When trigonal SnHf2S4Te2 (P3m1, #156) (-2.4% (0001) biaxial strain, out-of-plane dimension fixed) is calculated with r2SCAN+D3(BJ), the electronic density of states near the Fermi level (within about 0.2 eV) is 0.249 states/eV per atom, the E_strained − E_unstrained is 14.48 meV per atom and the average in-plane stress (σ_xx + σ_yy)/2 (tensile > 0) is -3.814 GPa.
We ran r2SCAN+rVV10 on rhombohedral MoSe2 (molybdenum diselenide) (R-3m, #166) and found that its electronic density of states near the Fermi level (within about 0.2 eV) is 0.363 states/eV per atom.
When monoclinic Zr4PSe5 (C2/m, #12) (ε_biax = +0.8% in the (001) plane) is calculated with HSE, the electronic density of states near the Fermi level (within about 0.2 eV) is 0.236 states/eV per atom, the E_strained − E_unstrained is 1.514 meV per atom and the average in-plane stress (σ_xx + σ_yy)/2 (tensile > 0) is 1.286 GPa.
We ran r2SCAN-L on trigonal Zr3Hf2N4 (P-3m1, #164) (ε_biax = -1.5% in the (0001) plane) (remark: doubtful: the average over energy may be far from the value at the Fermi level itself, and can even change the other way) and found that its electronic density of states near the Fermi level (within about 0.2 eV) is 0.388 states/eV per atom.
We ran LDA (VWN) on monoclinic VSCl (C2/m, #12) and found that its electronic density of states near the Fermi level (within about 0.2 eV) is 0.677 states/eV per atom.
We ran revTPSS on tetragonal Pd2Ir (I4/mmm, #139) and found that its electronic density of states near the Fermi level (within about 0.2 eV) is 1.737 states/eV per atom and its Fermi velocity averaged over the Fermi surface is 3.273 10⁵ m/s.
When monoclinic Ag2Mn3Cu (Pm, #6) is calculated with HSE, the electronic density of states near the Fermi level (within about 0.2 eV) is 0.316 states/eV per atom, the spin polarization P close to the Fermi level is 13.59 % and the highest spin magnetic moment among all atomic sites is 4.628 μB.
When orthorhombic IrRuMo4WTa (Pmm2, #25) is calculated with GGA-PBEsol, the electronic density of states near the Fermi level (within about 0.2 eV) is 1.089 states/eV per atom.
We ran GGA-PBEsol on hexagonal Al2FeSc6 (P-62m, #189) and found that its electronic density of states near the Fermi level (within about 0.2 eV) is 1.254 states/eV per atom.
We ran GGA-PBEsol on NbMoPt6 (P4/mmm) (-0.5% biaxial strain in the (001) plane) and found that its electronic density of states near the Fermi level (within about 0.2 eV) is 0.978 states/eV per atom, its spin polarization P close to the Fermi level is 36.10 %, its highest spin magnetic moment among all atomic sites is 1.448 μB, its E_strained − E_unstrained is 0.940 meV per atom and its average in-plane stress (σ_xx + σ_yy)/2 (tensile > 0) is -1.832 GPa.
When Ag7Cu (Fm-3m) is calculated with BEEF-vdW, the electronic density of states near the Fermi level (within about 0.2 eV) is 0.299 states/eV per atom, the modulus of rigidity (Hill average) is 32.77 GPa, the Hill Young's modulus E_H is 86.50 GPa, the C11 is 104.2 GPa, the C12 is 67.94 GPa and the C44 is 48.64 GPa.
We ran SCAN on tetragonal SiTe2 (silicon ditelluride) (I4/mcm, #140) (under an applied pressure of 4.5 GPa) and found that its electronic density of states near the Fermi level (within about 0.2 eV) is 0.413 states/eV per atom.
We ran GGA-PBEsol on cubic ReRbF6 (Fm-3m, #225) (remark: doubtful: the average over energy may be far from the value at the Fermi level itself, and can even change the other way) and found that its electronic density of states near the Fermi level (within about 0.2 eV) is 1.032 states/eV per atom.
When trigonal AsSe2 (P-3m1, #164) is calculated with HSE, the electronic density of states near the Fermi level (within about 0.2 eV) is 0.517 states/eV per atom.
We ran r2SCAN+SOC on Ru2CoAgAl6 (Amm2) and found that its electronic density of states near the Fermi level (within about 0.2 eV) is 0.352 states/eV per atom.
We ran HSE on hexagonal Hf5Mg (P-62m, #189) and found that its electronic density of states near the Fermi level (within about 0.2 eV) is 0.524 states/eV per atom.